First-principles data

Q: What does r2SCAN on HSE06 geometries give for the Cl<sub>O</sub>–Ga<sub>Zr</sub> complex in monoclinic ZrO<sub>2</sub> (No. 14) (charge -1, spin 1/2, on the O site with 3 Zr at a mean 2.09 Å, about C1 symmetry, nucleus: Zr with 7 O at 2.07 to 2.27 Å, 3.18 Å from the atom with the most spin) (remark: hardly checked against measurements for such a metal; this charge is never the stable one; much of the isotropic part may be the PAW potential's error; the isotropic part is numerically unsure by about 3 MHz; the orbital term is left out, and may be large; the isotropic part lacks core polarization; in a test radical the isotropic part was over 25% off the all-electron value)?
A: The isotropic ⁹¹Zr hyperfine coupling a is 27.7 MHz.